[DFT (PBEsol)] PTaTe (space group C2/m) (remark: doubtful: it relaxed to a cell whose proportions differ from the given one's by over 8%): density of electronic states g(E) within roughly 0.4 eV on either side of the Fermi level = 0.457 states/eV per atom, highest zone-center phonon frequency of the computed cell = 333.6 cm⁻¹
[rVV10] Hf3Se5Te3Ti (space group P3m1): density of electronic states g(E) within roughly 0.4 eV on either side of the Fermi level = 0.328 states/eV per atom, Hill-averaged shear modulus G_H = 20.67 GPa, Young's modulus E in the Hill approximation = 51.22 GPa, elastic tensor component C11 = 90.15 GPa, elastic tensor component C12 = 19.78 GPa, elastic tensor component C13 = 12.74 GPa
[r2SCAN meta-GGA] S2Si3TeY6 (space group C2/m): density of electronic states g(E) within roughly 0.4 eV on either side of the Fermi level = 0.232 states/eV per atom, highest zone-center phonon frequency of the computed cell = 288.1 cm⁻¹, mixing energy relative to Y2SiTe and Y2SiS in the P4/mmm structure = 9.209 meV/atom
[HSE03] AlPdPt2 (space group Fmmm): density of electronic states g(E) within roughly 0.4 eV on either side of the Fermi level = 0.433 states/eV per atom
[r2SCAN meta-GGA] B8CdTa3 (space group P6/mmm): density of electronic states g(E) within roughly 0.4 eV on either side of the Fermi level = 0.252 states/eV per atom
[HSE06 hybrid DFT] Gd3MgO (space group R-3m): density of electronic states g(E) within roughly 0.4 eV on either side of the Fermi level = 0.636 states/eV per atom, maximum atom-resolved spin moment = 7.126 μB
[BEEF-vdW] AgCuLa4Mg6 (space group Fmm2): density of electronic states g(E) within roughly 0.4 eV on either side of the Fermi level = 0.930 states/eV per atom
[r2SCAN meta-GGA] TaAu2Ga (space group Cmmm): density of electronic states g(E) within roughly 0.4 eV on either side of the Fermi level = 0.441 states/eV per atom, highest zone-center phonon frequency of the computed cell = 148.2 cm⁻¹
[HSE06 hybrid DFT] cubic BaFeO3 (space group Pm-3m): density of electronic states g(E) within roughly 0.4 eV on either side of the Fermi level = 0.096 states/eV per atom, spin polarization ratio near the Fermi energy = 92.71 %, maximum atom-resolved spin moment = 3.724 μB
[HSE03] LaNb2Ru3 (space group P4/mmm): density of electronic states g(E) within roughly 0.4 eV on either side of the Fermi level = 0.490 states/eV per atom
[HSE12s+SOC] NbS8SnTaTi (space group P-1): density of electronic states g(E) within roughly 0.4 eV on either side of the Fermi level = 0.346 states/eV per atom
[r2SCAN meta-GGA] C6MoNb2TaTi2 (space group C2): density of electronic states g(E) within roughly 0.4 eV on either side of the Fermi level = 0.326 states/eV per atom, highest zone-center phonon frequency of the computed cell = 716.5 cm⁻¹
[r2SCAN meta-GGA] Cu6InRh3Sn2 (space group C2/m), shear strain of +3% between the [010] and [100] directions: density of electronic states g(E) within roughly 0.4 eV on either side of the Fermi level = 0.359 states/eV per atom, energy difference ΔE with respect to the unstrained lattice = 2.723 meV/atom, shear stress component = 2.062 GPa
[DFT (PBEsol)] AgAl3In (space group I4mm) (remark: doubtful): density of electronic states g(E) within roughly 0.4 eV on either side of the Fermi level = 0.286 states/eV per atom
[r²SCAN+SOC] Nb8Ni3Ru (space group C2/m): density of electronic states g(E) within roughly 0.4 eV on either side of the Fermi level = 0.951 states/eV per atom
[DFT-LDA] CHfInV2 (space group P4/mmm): density of electronic states g(E) within roughly 0.4 eV on either side of the Fermi level = 0.902 states/eV per atom